First-principles data

* beta-Si3N4 (0001) (clean surface), C atom (in C12H9Co2O6; bonded to 3 H and C; one of 3 alike) of reacted dicobalt hexacarbonyl tert-butylacetylene (split into C12H9Co2O6 (on N and Si) and H (on N)), at a coverage of 0.67/nm²: r2SCAN on r2SCAN+rVV10 geometries (remark: the surface is metastable, as it has a lower form; other products may be lower) Bader charge on C in the ground state 0.00 e, Bader charge on core-ionised C, counting the hole's positive charge -1.08 e, core-hole-induced increase in the adsorbate's Bader electron count (overestimates CT) 0.15, full span of initial-state C 1s XPS shifts within the set of like atoms (highest − lowest) 0.38 eV
* bare Cu(111), C atom (in C10H14CuO4; bonded to H, 2 C and Cu) of the adsorbed product of the step Cu(acac)2 → Cu(acac)* + acac*, coverage 1.14 per nm²: r2SCAN on r2SCAN+rVV10 geometries (remark: the product may have lower forms) Bader charge on C in the ground state -0.12 e, Bader charge on core-ionised C, counting the hole's positive charge -1.25 e, core-hole-induced increase in the adsorbate's Bader electron count (overestimates CT) 0.68
* (010)-oriented β-Ga2O3 with a hydroxylated surface (terminal OH: 5.8 × 10¹⁴ cm⁻², bridging OH: 5.8 × 10¹⁴ cm⁻²), C atom (in CH3O3S; bonded to 3 H and S) of the adsorbed product of the step OH* + MeSO3H → O3SMe* + H2O, at a coverage of 0.73/nm²: r2SCAN on r2SCAN+rVV10 geometries (remark: the product may have lower forms) Bader charge on C in the ground state -0.14 e, Bader charge on core-ionised C, counting the hole's positive charge -1.19 e, core-hole-induced increase in the adsorbate's Bader electron count (overestimates CT) 0.12
* α-Al2O3 with a hydroxylated (1-102) facet carrying terminal OH at 4.1 nm⁻² and bridged OH at 4.1 nm⁻², C atom (bonded to H and 2 C; 3.2 Å above the adsorbate-free surface's top heavy atom) of intact adsorbed pyridine, at a coverage of 0.82/nm²: r2SCAN on r2SCAN+rVV10 geometries Bader charge on C in the ground state -0.04 e, Bader charge on core-ionised C, counting the hole's positive charge -1.23 e, core-hole-induced increase in the adsorbate's Bader electron count (overestimates CT) 0.15
* clean Ir(111), C atom (bonded to 3 H and C; one of 3 alike) of intact adsorbed tBuNH2, at a coverage of 0.98/nm²: r2SCAN on r2SCAN+rVV10 geometries Bader charge on C in the ground state -0.01 e, Bader charge on core-ionised C, counting the hole's positive charge -1.11 e, core-hole-induced increase in the adsorbate's Bader electron count (overestimates CT) 0.34, full span of initial-state C 1s XPS shifts within the set of like atoms (highest − lowest) 0.28 eV
* Si(100)(2×1) with 0.5 ML NH2 and 0.5 ML H paired on each dimer, with NH2 confined to one side of the row, C atom (bonded to 3 H and C; one of 3 alike) of intact adsorbed GaEt3, at a coverage of 0.85/nm²: r2SCAN on r2SCAN+rVV10 geometries Bader charge on C in the ground state 0.04 e, Bader charge on core-ionised C, counting the hole's positive charge -1.08 e, core-hole-induced increase in the adsorbate's Bader electron count (overestimates CT) 0.07, full span of initial-state C 1s XPS shifts within the set of like atoms (highest − lowest) 0.13 eV
* hydroxylated monoclinic HfO2(-111), with 2.3 terminal OH and 2.3 bridging OH per nm², C atom (bonded to 3 H and B; one of 2 alike) of intact adsorbed BMe3, coverage 0.76 per nm²: r2SCAN on r2SCAN+rVV10 geometries Bader charge on C in the ground state -0.56 e, Bader charge on core-ionised C, counting the hole's positive charge -1.30 e, core-hole-induced increase in the adsorbate's Bader electron count (overestimates CT) 0.09, full span of initial-state C 1s XPS shifts within the set of like atoms (highest − lowest) 0.24 eV
* hydroxylated monoclinic ZrO2 (-111) facet with 4.5 μ-OH groups per nm², C atom (bonded to 2 H, C and Zn, and to Zr of the surface) of intact adsorbed ZnEt2, at a coverage of 0.75/nm²: r2SCAN on r2SCAN+rVV10 geometries (remark: a bond of the surface opens) Bader charge on C in the ground state -0.35 e, Bader charge on core-ionised C, counting the hole's positive charge -1.17 e, core-hole-induced increase in the adsorbate's Bader electron count (overestimates CT) 0.21
* bare hexagonal La2O3(0001), C atom (bonded to O and 2 C, and to O of the surface) of intact adsorbed hexafluoroacetylacetone (enol), coverage 0.83 per nm²: r2SCAN on r2SCAN+rVV10 geometries Bader charge on C in the ground state 1.14 e